[detailed balance with unit sticking on r²SCAN+rVV10//rev-vdW-DF2] RhCp(CO)2 adsorbed on Al/Rh-terminated RhAl(110) (remark: the same calculation in rev-vdW-DF2 missed its lab check on binding energies): desorption rate constant at 200 °C, log10(k/s⁻¹) = -12.6, desorption rate constant at 300 °C, log10(k/s⁻¹) = -7.2, desorption rate constant at 400 °C, log10(k/s⁻¹) = -3.5
[r²SCAN with spin–orbit coupling + Boltzmann transport with a constant mean free path] CuBi (space group Pmma), r2SCAN structure, axes b < a < c (remark: the same calculation in r2SCAN missed its lab check; without dispersion, so weakly bound layers or chains may lie too far apart; so anisotropic that a polycrystal's value can lie far from the mean): weak-field ordinary Hall coefficient at 295 K with the magnetic field along the a axis = 2.12 ×10⁻¹⁰ m³/C, ordinary R_H (B ∥ b, B → 0, 295 K) = -10.9 ×10⁻¹⁰ m³/C, ordinary Hall coefficient R_0 in the low-field limit (T = 295 K, H ∥ c, negative for electrons) = -1.05 ×10⁻¹⁰ m³/C, direction-averaged ordinary low-field Hall coefficient R_H at 295 K (negative for electrons) = -3.28 ×10⁻¹⁰ m³/C
[B2GP-PLYP-D3(BJ)//ωB97X-D3(BJ)] the gas-phase dissociative electron attachment e⁻ + Mo(allyl)(CO)2 → Mo(CO)2⁻ + allyl (remark: not checked against measurements; a ground state's spin is unsure): thermochemical threshold E_th(0 K) = 1.78 eV
[LAK] hexagonal zirconium ruthenium phosphide, DFT-r2SCAN optimised crystal structure: average Fermi velocity = 2.76 ×10⁵ m/s
[HSE06 on r²SCAN geometries] Se-substituted GaAs (F-43m, 3.7% Se occupancy on the As site, 8.1×10²⁰ cm⁻³), periodically doped with neutral impurities, r2SCAN cell parameters from before doping, excluding SOC (remark: not checked against measurements): energy of the L valley above the CBM (undoped) = 0.405 eV, doping-induced shift of the L valley relative to the conduction band edge = 0.075 eV
[GGA-PBEsol] cubic gallium arsenide, Co-on-Ga substitution (CoGa), q = -1, 3 unpaired spins (remark: its small supercell probably lowers the symmetry): minimum principal value of the onsite force-constant tensor Φ_ii of the cobalt atom = 10.6 eV/Å², on-site IFC of Co (intermediate axis) = 10.6 eV/Å², largest eigenvalue of the on-site force-constant matrix of Co = 10.7 eV/Å²
[rev-vdW-DF2] CH(a) → C(a) + H(a) over the Al/Ir-terminated IrAl(110) facet (remark: the surface itself rearranges): r(C···H) of the scissile bond in the transition structure = 1.58 Å, rigid-slab imaginary frequency at the first-order saddle point, given as a positive number = 811 cm^-1, net Bader charge of the adsorbate at the transition state = -0.94 e, E_ZPE(TS) − E_ZPE(IS) = -0.12 eV
[RPBE//rev-vdW-DF2] N2(a) → 2 N(a) over Mo(110) predosed with O to 10.7 atoms/nm², surface cell area 1.12 nm² (remark: not checked against measurements; the layer rearranges into a higher form than its reference, and a lower one may exist; the layer has a lower arrangement that the search missed): reaction energy with each species adsorbed separately = -1.66 eV
[r²SCAN-D4//ωB97X-D3(BJ)] gas-phase negative ion formation via e⁻ + Ta(GeH3)Cl4 → Ta(GeH3)Cl3 + Cl⁻ (remark: not checked against measurements): thermochemical threshold E_th(0 K) = 0.41 eV
[LC-ωPBE] trivalent germanium center back-bonded to three silicon atoms near the SiO2/Si0.75Ge0.25(001) interface (relaxed Si0.75Ge0.25), 0.5 Å into the Si0.75Ge0.25 from interface 2, total charge 0, reaction: Ge• + H2 → Ge-H + H (remark: one path at one site in one model; the end is hardly a minimum; the same calculation in HSE06 missed its lab check): energy of the transition state relative to the final state = 0.04 eV, energy change of the reaction (products minus reactants) = 1.25 eV
[ωB97M-V//ωB97X-D3(BJ)] electron-induced loss of a singly charged fluorine cation from gas-phase CH2FCHF leaving neutral CH2FCH and 2 free electrons, parent molecule: 1,2-difluoroethyl radical (remark: not checked against measurements; a ground state's spin is unsure): thermochemical threshold E_th(0 K) = 22.69 eV
[r²SCAN+rVV10] bare TiN(100) surface, reaction [C2H5O]* + HfCl4 → Cl* + [C2H5O]HfCl3 at a full inhibitor layer of ethanol (bound by EtOH → C2H5O* + ½ H2; 6.7 per nm²), less one molecule per cell,, 1.78 nm² supercell (remark: not checked against measurements; in the adsorbed product the ligand only bridges to the surface): adsorbed-product state energy with respect to the isolated reactants = -1.49 eV
[ωB97M-V//ωB97X-D3(BJ)] gas-phase dissociation SnCl(OEt) → Sn(OEt) + Cl (remark: not checked against measurements): bond dissociation energy at 0 K = 4.19 eV
[RPBE + dilute-defect thermodynamics] hexagonal NbSi2 (niobium disilicide) (space group P6_222), Si self-interstitial (Si_i), non-split, open-site interstitial, lowest E_f of those found (remark: not checked against measurements): effective defect formation energy E_f,eff from the local Arrhenius slope of concentration at 300 °C, stoichiometric compound = 3.21 eV, E_f^eff (300 °C, 0.2 at.% excess Nb) = 4.29 eV, E_f^eff (300 °C, 0.2 at.% excess Si) = 2.18 eV
[r²SCAN+rVV10] P21/c ZrO2 with 3.12% of the cations replaced by La and 3.12% by Nb, fully relaxed, single Zr30LaNbO64 SQS: effective CN of O = 3.4, average first-shell bond length of O = 2.143 Å
[r²SCAN] monoclinic InGaZnO4 (IGZO) (space group P2/m), Sn-on-In substitution (SnIn), ordered cation arrangement, most stable geometry at each charge q (remark: not checked against measurements): minimum eigenvalue of the elastic dipole tensor P(q = +1), electron chemical potential at the VBM (positive for a defect that expands the host) = -3.3 eV, middle eigenvalue of the elastic dipole tensor, charge state +1, E_F at the valence band maximum (positive for lattice expansion) = -1.7 eV, largest elastic dipole eigenvalue at charge +1, Fermi energy at the valence-band maximum (positive if the lattice expands) = 4.5 eV